Calculated properties

Zn2(NH2)F3 (P2221)
functional: r²SCAN+rVV10
E_form: -1.6 eV per atom